Simulation summary

Q: What does r2SCAN+rVV10 give for atomic H adsorbed on hydroxylated α-Al2O3(1-102), with 4.1 terminal OH and 4.1 bridging OH per nm² (coverage 0.82 per nm²)?
A: The closest bonding distance of adsorbate H to surface O is 0.97 angstrom.

Q: What does r2SCAN+rVV10 give for hydrogen adatom on amorphous Ta2O5 with a surface OH density of 4.7 per nm² (surface concentration 0.79E14 cm-2) (remark: one small patch, and a learned potential made the glass; the surface is metastable, as it has a lower form)?
A: The closest bonding distance of adsorbate H to surface O is 0.97 angstrom.

Q: What does vdW-DF2 give for MeSO3H adsorbed on bare RuO2(110) (coverage 0.85 per nm², reacted: split into CH3SO3 (on Ru) and H (on O), 1 O-H bond opened)?
A: The closest bonding distance of adsorbate H to surface O is 0.98 angstrom.